orthorhombic PtSi (space group Pnma), (010) face, 3.6 Å slab by PBE+rVV10L → work function φ 5.1 eV; vs lab value: PtSi (Pnma): work function = 5.4 eV (approximate mid-value of reported values)
trigonal Hg2CdSe3 (space group P3m1), (11-20) face, 4.3 Å slab by PBEsol → calculated E_gap 1.3 eV
SrGaAl2As (space group P3m1), (11-20) surface, 4.2 Å film by r2SCAN → conduction band minimum below the vacuum level 3.1 eV
trigonal H2Cd2O2BrCl (space group P3m1) by PBE+D3 → calculated direct band gap 1.754 eV
α-Bi2O3 (space group P21/c), (010) surface, 12.1 Å film by rSCAN → conduction band minimum below the vacuum level 2.8 eV
rhombohedral ZnLi2 (space group R3m) by PET-OMat-S (machine-learned potential) → mean atomic volume 17 Å^3/atom
orthorhombic IrNiSi2 (space group Pmn2_1) by vdW-DF-cx → density of states N(E) averaged over approximately EF ± 0.2 eV 0.178 states/eV per atom
cubic ordered Hf0.5Zr0.5W2 (space group F-43m), Ti dopant on a Hf site, 1 out of 4 by PBE → substitutional energy 0.7 eV